Calculated properties

AlN, pair made of a Ga substitutional on Al and a Ge substitutional on Al, charge 0, spin 1/2, about Cs symmetry, nucleus: N with 4 Al at 1.88 to 1.89 Å, 4.8 Å from the atom with the most spin
functional: r²SCAN on HSE06 geometries
remark: this charge is never the stable one
¹⁴N NQCC: -0.15 MHz
N↑ − N↓ in the atom's Voronoi cell: 0.011 electrons